crystal	symmetry	case	theory	remark	result
interface model of orthorhombic Hf$_{0.5}$Zr$_{0.5}$O$_{2}$(100) on a-Al$_{2}$O$_{3}$	-	O atom (bonded to 2 Al at 1.84 to 2.14 Å, 1 Hf at 2.22 Å and 1 Zr at 2.32 Å; 2.2 Å from the defect's centre; 0.1 Å into the amorphous Al2O3 from the interface) at an O vacancy (charge +2; at the interface) in a stack	HSE06 ΔSCF	atoms' shifts narrowly missed their lab check; one small model of the interface; the alloy is an ordered stand-in; includes this model's interface dipole	core-level O 1s binding-energy shift (relative to the mean line inside the orthorhombic Hf0.5Zr0.5O2 without the defect) 0.94 eV
non-crystalline In-Zn oxide of metal composition In:Zn = 1:1	-	In atom (bonded to 5 O; 3.03 Å from the defect) at interstitial H (charge -1; as a hydroxyl; nearest metals Zn at 2.5 Å, Zn at 2.7 Å, In at 2.8 Å, In at 2.8 Å and In at 3.0 Å)	r²SCAN	such values missed their lab check, which had only other elements; a learned potential made the glass; it may ionize in a larger cell; metals trap two of the electrons, and in HSE06 such forms are almost never as stable as charge +1; the sign means little, as η is near 1	quadrupole coupling C_Q of ¹¹⁵In -164 MHz; field-gradient asymmetry η 0.99
reaction Co(tmeda)Cl2* → Co(tmeda)Cl* + Cl* on Co/Si-terminated CoSi(100) precovered with 14.1 Si per nm²	-	1.56 nm² cell, tmeda: tetramethylethylenediamine	harmonic transition-state theory on optB88-vdW//rev-vdW-DF2	the same calculation in rev-vdW-DF2 missed its lab check on clean surfaces' barriers; the surface itself rearranges; an adsorbed state may be short-lived; may be too fast, as any rise to the separated fragments isn't counted	log10 of the forward rate constant in s⁻¹ (200 °C) 12.5; log10 of the forward rate constant in s⁻¹ (300 °C) 12.6; log10 of the forward rate constant in s⁻¹ (400 °C) 12.7
V_O near the HfO$_{2}$/GaAs(001) interface (Ga-terminated GaAs)	-	1.1 Å into the amorphous HfO2 from interface 2, the lower cation-terminated (001) face of GaAs against HfO2, at a site bonded to 1 Ga + 2 Hf	r²SCAN	one site in one model; one charge is only metastable; includes a wider rearrangement of the stack; the defect moves or rebonds away from this site; not converged with the cell's size; a lower structure may be missing; the same calculation in HSE06 missed its lab check	transition level above valence band of GaAs (+2/+1) 3.42 eV; transition level above valence band of GaAs (+2/0) 1.72 eV
Nb (niobium metal)	No. 229	suspended (110)-oriented film, 1.17 nm in thickness,, 5 atomic layers thick, top surface covered by an ordered fluorine overlayer at 6.4 atoms nm⁻², T = 300 K, current ∥ [1$\bar{1}$$\bar{1}$]	RPBE on rescaled r2SCAN geometries	not checked against measurements	ballistic conductance per width 16.8 G₀/nm; ballistic conductance per cross-sectional area 1.10 ×10¹⁵ S/m²; ratio to the bulk's ballistic conductance per area 0.600; ratio to the bulk's conductivity (at the same constant relaxation time) 0.391; ratio to the clean film's ballistic conductance (along the same crystal direction) 0.816
initially bare GaAs(110), after adsorbing 17.7 Cl per nm²	-	removal of one surface atom as AsCl3(g), 1.35 nm² cell	HSE06//r2SCAN+rVV10	not checked against measurements; a rebuilt layer, which a real surface needn't reach; an upper bound	removal energy (at the easiest site found, with any ligands taken from the surface) -0.08 eV
diffusion of the Si self-interstitial along the coincidence interface of B20 CoSi(001) with Ti-terminated TiN(111)	-	6:15 heterointerface supercell, azimuthal angle 0°, misfit strain of 1.5% and -2.4% accommodated in TiN	r²SCAN	this method missed its lab check; an idealized interface; the host has moments that may be an artifact; not relaxed in its magnetic state; the defect's lowest form includes an antisite, and might come apart; r2SCAN probably overstates its magnetism; the interface was relaxed in a higher electronic state	migration barrier in the easiest direction minus the bulk's 1.15 eV
the reaction SiH3CH3* → CH3* + SiH3* on Si-terminated NbSi2(10-12) precovered with 3.9 N(CH3)2 per nm²	-	1.53 nm² cell	rev-vdW-DF2	the surface itself rearranges; the layer rearranges into a higher form than its reference, and a lower one may exist	C-Si distance in the transition state (breaking bond) 2.24 Å; magnitude of the transition state's imaginary frequency (rigid slab) 313 cm-1; net Bader charge on the adsorbate in the transition state -0.76 e; zero-point correction to the forward barrier -0.05 eV
polar orthorhombic (Pca21) HfO2 with Sr on 3.12% of the cation sites and Nb on 6.25% of the cation sites	-	stress-free, one quasi-random Hf29Nb2SrO64 cell	HSE	not checked against measurements	Hill bulk modulus 206 GPa; Hill shear modulus 112 GPa
near-interfacial H_i defect in an a-La$_{2}$O$_{3}$/a-SiO$_{2}$ stack	-	on the a-SiO$_{2}$ side, 2.4 Å from interface 1, bonds: 1 O at charge +1, 1 Si at charge -1	HISS	one site in one model; includes a wider rearrangement of the stack; not converged with the cell's size; the same calculation in HSE06 missed its lab check	transition level above valence band of amorphous La2O3 (+1/-1) 3.15 eV
hydroxylated monoclinic HfO2(-111), with 2.3 terminal OH, 2.3 bridging OH and 2.3 H2O per nm²	-	F atom (bonded to Hf of the surface; accepting an H bond from O) of reacted NF3 (split into FNO (with O from the slab, with no bond to the surface) and 2 × F (on Hf)), coverage 0.76 per nm²	PBEsol ΔSCF on r2SCAN+rVV10 geometries	not checked against measurements; other products may be lower	core-level F 1s binding-energy shift (relative to F bonded to N in gaseous NF3) -5.66 eV
non-crystalline Ga-Zn oxide of metal composition Ga:Zn = 1:2	-	defects: none	HSE06 ΔSCF on r2SCAN geometries	such values missed their lab check; a learned potential made the glass	change in the mean binding-energy difference O 1s less Ga 2p (relative to crystalline β-Ga2O3, mean over 7 quenched samples) -0.13 eV; change in the mean binding-energy difference O 1s less Ga 2p (relative to crystalline β-Ga2O3, lowest of 7 quenched samples) -0.23 eV; change in the mean binding-energy difference O 1s less Ga 2p (relative to crystalline β-Ga2O3, highest of 7 quenched samples) -0.04 eV; scatter (1σ) of the change in the mean binding-energy difference O 1s less Ga 2p (over 7 quenched samples) 0.07 eV; change in the mean binding-energy difference O 1s less Zn 2p (relative to crystalline ZnO, mean over 7 quenched samples) -0.22 eV; change in the mean binding-energy difference O 1s less Zn 2p (relative to crystalline ZnO, lowest of 7 quenched samples) -0.34 eV
N$_{2}$H$_{4}$* → NH$_{2}$NH* + H*, Ru(10$\bar{1}$5), 2.4 Me-amd nm⁻² precoverage	-	1.69 nm² cell, Me-amd: N,N'-dimethylacetamidinate	RPBE//rev-vdW-DF2	the barrier may be too high, as the path starts above the reactants' lowest state; the clean surface's cell may differ in width	energy of the transition state less that on the clean surface, both relative to the gas 1.18 eV
HfZrO4	P-1	Rh on Hf's site, an ordered alloy	r²SCAN	the spin is unsure	local moment on the Rh atom (charge +2, in its PAW sphere) 1.41 μB; local moment on the Rh atom (charge +1, in its PAW sphere) 1.14 μB; local moment on the Rh atom (charge 0, in its PAW sphere) 0.72 μB
free-standing (001) slab of monoclinic (P21/c) ZrO$_{2}$ with 6 cation layers	-	2×1 cell with bare faces: 1 Ca substituted for Zr, 1 V_O, 54 Å² cell, dopant layer = 2nd cation layer from the surface	r2SCAN+rVV10	this method missed its lab check; includes a move of the O vacancy to the surface; the doped film is only metastable with the dopants in the middle	segregation energy from the film's middle (negative if favorable) -0.685 eV per Ca
lone H ad-atom on Ir(100)	-	-	transition-state theory on PBEsol with r2SCAN+rVV10's prefactor	the same calculation in r2SCAN+rVV10 missed its lab check on barriers; only a scale, as the barrier is under 3 kT	rate per path of hopping in the easiest direction (400 °C) 1.8e+12 s⁻¹
hexagonal cadmium(II) selenide	-	niobium-for-cadmium substitution, using elemental reference phases for the atomic chemical potentials	r2SCAN+rVV10 with HSE06 band edges	not checked against measurements	formation energy with Fermi level in mid gap 0.78 eV; most stable charge with Fermi level in mid gap 1 e
gaseous SnCl3(NEt2)	-	name: trichloro(diethylamido)tin	binary-encounter-Bethe (BEB) theory on Hartree-Fock orbitals with an ωB97M-V threshold	this method missed its lab check	peak total electron-impact ionization cross section 24.3 Å²
diamond cubic Si	Fd-3m	interstitial C next to interstitial F, net spin 1 μB at charge 0 and 0 μB at charge -1	r²SCAN	such barriers missed their lab check, and real ones can be far lower	classical capture barrier from the configuration-coordinate curves (electron capture at charge 0) 0.11 eV; Marcus capture barrier (electron capture at charge 0) 0.10 eV; Marcus capture barrier (hole capture at charge -1) 0.55 eV
Rh (metallic rhodium)	No. 225	under uniaxial strain perpendicular to (110), in-plane lattice parameters fixed	GGA-PBEsol	not checked against measurements; in r2SCAN an instability sets in before the peak	ideal strength in uniaxial strain (first peak of the true stress) 38.9 GPa; engineering tensile strain at the peak stress 45 %
SiC (carborundum)	No. 216	O substituting for C at an undissociated screw dislocation, Burgers vector 1/2⟨110⟩, line along ⟨110⟩, core structure: glide set, reconstructed with a double period, one defect per 12.3 Å of line	r²SCAN	-	distance from O to its nearest atom (in the bulk, charge +2) 2.00 Å; Löwdin charge of O (in the bulk, charge +2) -0.68 e
Al$_{3}$O$_{3}$N in the amorphous state	-	one N2 molecule, at the minimum-energy site of one simulation cell, centre 2.15 Å from the closest atom of the guest-free glass, closest contact N···Al = 2.36 Å	r2SCAN+rVV10	not checked against measurements; a learned potential made the glass; for the intact gas, which may also react with the glass	solution energy (from the free gas, negative if bound) 2.07 eV; zero-point correction to the solution energy 0.08 eV
amorphous In-Ga-Zn-O (In:Ga:Zn = 3:1:2)	-	O atom (bonded to 2 In and 2 Ga; 3.34 Å from the defect) at an O vacancy with one H 3.6 Å away (charge -1; as H on metal; the missing O was bonded to 3 In and 1 Ga; the metals nearest to the vacant site are Zn at 1.5 Å, Ga at 1.6 Å, In at 2.5 Å, Zn at 2.8 Å and Zn at 3.5 Å)	LAK on r2SCAN geometries	such values missed their lab check; a learned potential made the glass; it may ionize in a larger cell; metals trap two of the electrons, and in HSE06 such forms are almost never as stable as charge +1; the sign means little, as η is near 1	quadrupole coupling C_Q of ¹⁷O 1.13 MHz
gas-phase ligand exchange Rh(Me-amd)(CO)2 + Si2H6 → RhH(CO)2 + CH3NC(CH3)N(CH3)SiH2SiH3	-	Me-amd: N,N'-dimethylacetamidinate	transition-state theory with Eckart tunneling on ωB97M-V//ωB97X-D3(BJ)	not checked against measurements	log10 of the rate constant in cm³ molecule⁻¹ s⁻¹ (100 °C, high-pressure limit) -21.1; log10 of the rate constant in cm³ molecule⁻¹ s⁻¹ (200 °C, high-pressure limit) -19.9; log10 of the rate constant in cm³ molecule⁻¹ s⁻¹ (300 °C, high-pressure limit) -19.0; log10 of the rate constant in cm³ molecule⁻¹ s⁻¹ (400 °C, high-pressure limit) -18.4
RhCl3 + SiH(CH3)3 → RhHCl2 + SiCl(CH3)3 TS (ligand exchange, gas phase)	-	on the singlet potential energy surface	ωB97X-D3(BJ)	-	magnitude of the imaginary frequency 100 cm-1; Rh-Si distance (additional bond between the two reactants) 2.35 Å; Rh-Si Mayer bond order (additional bond between the two reactants) 0.69; Rh-C distance (additional bond between the two reactants) 2.46 Å; Rh-C Mayer bond order (additional bond between the two reactants) 0.24; Rh-H distance (additional bond between the two reactants) 2.09 Å
β-Ga$_{2}$O$_{3}$(010) with no adsorbed species	-	band of the Si-O stretch of O bonded to two Ga and Si (one mode per cell) at the reacting site after the step SiMe3(NMe2) → SiMe3* + NMe2*, cell covering 1.4 square nanometres	rev-vdW-DF2	not checked against measurements; the product may have lower forms	infrared intensity (per cell, field normal to the surface) 28 km/mol
amorphous In-Ga-Zn-O (In:Ga:Zn = 3:2:1)	-	O atom (bonded to 3 In and 1 Ga at 2.02 to 2.25 Å), defect-free, melt-quenched sample 4	r²SCAN	such values missed their lab check; a learned potential made the glass	quadrupole coupling C_Q of ¹⁷O -2.31 MHz; field-gradient asymmetry η 0.38
wurtzite AlN	P63mc	Co on Al's site, charge 0, spin 2, about Cs symmetry, nucleus: Al with 4 N at 1.88 to 1.90 Å, 3.09 Å from the atom with the most spin	DD-PBE0 on HSE06 geometries	-	quadrupole coupling eQVzz/h of ²⁷Al 1.82 MHz; net spin on the atom (in its Voronoi cell) 0.007 electrons
Cl on O's site in amorphous In-Ga oxide (In:Ga = 1:5)	-	mean over sites	HSE06 (relaxed in HSE06)	a learned potential made the glass; not checked against measurements	reaction energy of filling the O vacancy (negative if favourable) (from ½Cl2, charge 0 when empty and +1 when filled, Fermi level at the conduction band minimum) -1.50 eV
bare Ta(110) slab	-	O atom (in C3H7O; bonded to C, and to 3 Ta of the surface) of reacted iPrOH (split into C3H7O (on Ta) and H (on Ta)), surface coverage 0.81 nm⁻²	RPBE ΔSCF on r2SCAN+rVV10 geometries	not checked against measurements; other products may be lower	core-level O 1s binding-energy shift (relative to O bonded to H and C in gaseous iPrOH, after adding the adsorbate-free surface's work function) -1.62 eV
amorphous In-Ga-Zn oxide (In:Ga:Zn = 2:3:1)	-	O atom (bonded to 3 In and 1 Ga at 1.90 to 2.38 Å), defect-free, quenched sample 5	HSE06 on r2SCAN geometries	such values missed their lab check; a learned potential made the glass	quadrupole coupling C_Q of ¹⁷O -2.80 MHz
Al substituting for Si at the coincidence interface of C54 TiSi$_{2}$(001) with bcc Ta(110)	-	substituting on the most compressed Si site, one solute atom per 1.18 nm², matched at 6:15 surface cells, rotated by 10.7°, Ta strained by 1.6% and 0.2%, with a the shortest axis and c the longest	r²SCAN	not checked against measurements; an idealized interface, with no sites tried inside the Ta	segregation energy from a substitutional site in bulk TiSi2 (negative if bound) 0.12 eV